With DFT (r2SCAN), we obtain for an O atom (bonded to 1 In, 1 Ga and 2 Zn; 2.81 Å from the defect) at an O vacancy holding one H (charge +1; as H on metal; the missing O was bonded to 1 In, 2 Ga and 1 Zn; nearest metals Ga at 2.0 Å, Ga at 2.0 Å, Zn at 2.1 Å, In at 2.4 Å and Zn at 3.7 Å) in amorphous InGaZnO4 of low density (5.24 g/cm³) (remark: not checked against measurements; a learned potential made the glass; the structure isn't a minimum in HSE06; without the cell's charged background, about 0.2 eV higher per unit of positive charge; with the core hole its sign may differ) an initial-state O 1s binding-energy shift (relative to its element's mean in the defect-free film) of 0.60 eV and an initial-state O 1s binding-energy shift (relative to the same atom without the defect) of 0.30 eV.